{"formula": "siderite (iron carbonate)", "xc": "PBEsol", "a-axis length [angstrom]": 4.674, "cell parameter along the c axis [angstrom]": 14.89, "density [g/cm³]": 4.098, "mean nearest-neighbour (NN) spacing [angstrom]": 1.455, "shortest bond length from C to its first coordination sphere [angstrom]": 1.292, "largest C–ligand distance in the first coordination shell [angstrom]": 1.292, "lab value": "a = 4.692, c = 15.38 Å (siderite, single crystal, X-ray diffraction), density = 3.96 g/cm³ (siderite, specific gravity)"}
{"formula": "rhombohedral SbScSe₂Te", "sg": "R3m", "case": "in the SbGaSe₂Te lattice", "xc": "LDA", "electron band mass [m₀]": 0.50}
{"formula": "monoclinic Pb₄SSeTe₂", "sg": "P2/m", "xc": "optB88-vdW", "remark": "doubtful", "electron band mass [m₀]": 0.14}
{"formula": "rhombohedral lanthanum oxyfluoride", "sg": "R3̄m", "case": "in the GdOF lattice", "xc": "PBEsol", "mean nearest-neighbour (NN) spacing [angstrom]": 2.341, "avg. NN distance at the La site (8 neighbors) [angstrom]": 2.371}